DFT results

clean (-111)-oriented monoclinic HfO2 surface, surface Hf atom (bonded to 6 O, and to C of the adsorbate; 0.8 Å below the adsorbate-free surface's top heavy atom) beside intact adsorbed AlMe3, areal coverage of 0.76 per square nanometer | r2SCAN on r2SCAN+rVV10 geometries | Bader charge on Hf in the ground state 2.63 e | Bader charge of Hf with the core hole (hole charge included) 2.73 e